| Crystal | Space group | Case | Theory | Remark | Result |
|---|---|---|---|---|---|
| triclinic Ge4 S1 Se3 | P-1 | vanadium substituting for germanium, ordered alloy, 2i site coordinated by 1 S and 2 Se, mean distance 2.53 Å | r2SCAN+rVV10 | - | unpaired-electron count n_unp at a net charge of +1 2; unpaired-electron count n_unp at a net charge of 0 3; V local moment for q = +1 (PAW sphere) 2.24 μB; V local moment for q = 0 (PAW sphere) 2.49 μB |
| ZrSiO4 | I41/amd | interstitial Cl | r2SCAN | the spin is unsure; a lower state may be missing | unpaired-electron count n_unp at a net charge of +4 1; unpaired-electron count n_unp at a net charge of +3 0.0; unpaired-electron count n_unp at a net charge of +1 0.0; unpaired-electron count n_unp at a net charge of -1 0.0; unpaired-electron count n_unp at a net charge of -2 1; Cl local moment for q = +4 (PAW sphere) 0.28 μB |
| Hf1 O4 Zr1 | Cmmm | silver at an interstitial site | r2SCAN | the spin is unsure; a lower state may be missing | unpaired-electron count n_unp at a net charge of +3 0.0; unpaired-electron count n_unp at a net charge of +2 1; unpaired-electron count n_unp at a net charge of +1 0.0; unpaired-electron count n_unp at a net charge of -1 0.0; Ag local moment for q = +2 (PAW sphere) 0.38 μB |